First-principles data

- Ga2CuAuLa [P4/nmm], (110) surface plane, 4.3 Å thick layer: r2SCAN+rVV10 specific surface energy 1.35 J/m²
- NbW2MoS8 [Imm2], Bi substituting for W, 1 in 4: vdW-DF3-opt1 (remark: doubtful: it includes the strain energy of another functional's geometry) substitution energy 5.61 eV
- WCs2OBrCl4 [I4mm]: PET-MAD-S 1.6 (machine-learned potential) bulk elastic modulus 11 GPa
- HfSc2BaO6 [Pmc2_1], neutral Sc_{Ba}, supercell size: 40 atoms, reference: pure elements: rMS-RPBEl (remark: doubtful: it includes the strain energy of another functional's geometry) formation energy E_f 0.21 eV